First-principles data

Within DD-PBE0 on HSE06 geometries, a C interstitial neighboring a C interstitial (Cᵢ–Cᵢ) in 4H-SiC (4H polytype, charge +1, spin 1/2, about Cs symmetry, nucleus: C with 1 C at 1.43 Å and 3 Si at 1.83 to 1.86 Å, 2.38 Å from the atom with the most spin) is found to have an A_iso(¹³C) of 8.04 MHz, a b(¹³C) (where A∥ = a + 2b) of 9.75 MHz and a net unpaired spin inside the atomic Voronoi polyhedron of 0.080 electrons.